Computed values

* P substituting for Ni at the coincidence interface of Si-terminated NiSi2(111) with O-terminated α-quartz SiO2(0001), solute coverage 1 atom per 0.88 nm², 7:4 coincidence cell, 19.1° rotation, SiO₂ strained 2.4% and 2.4%: r2SCAN (remark: not checked against measurements; an idealized interface, with no sites tried inside the SiO2; the partner has distorted; may depend strongly on the coverage; the solute relaxes over 1 Å off that site) minimum segregation energy over all sites, relative to a substitutional site in bulk NiSi₂ (negative if bound) -2.57 eV